We ran rev-vdW-DF2 with spin-orbit coupling on the ML PtSe<sub>2</sub>/ML Al<sub>2</sub>Se<sub>3</sub> vdW heterostructure (Al<sub>2</sub>Se<sub>3</sub> in the polar α-In<sub>2</sub>Se<sub>3</sub> phase) (1×1 on 1×1 cells, the polar layer strained to fit, as the polar layer's dipole switches from away from PtSe2 to toward it) (remark: not checked against measurements) and found that its change in the interlayer electrostatic potential offset (mean over PtSe<sub>2</sub> atoms minus mean over polar-layer atoms) is 1.747 V.